Computed values

- AlInO3 (space group P63/mmc): PBE+D3(BJ) electron effective mass 0.28 m_e
- AuSb2Sn2 (space group C222): r²SCAN+D3(BJ) mean atomic volume 25.8 Å³ per atom
- Zr6BiSb (space group P-6m2): PET-OMat-S (machine-learned potential) formation energy from the elements -0.28 eV atom⁻¹
- AuCl4In (space group C2/m): PBE+D3 electron effective mass 0.49 m_e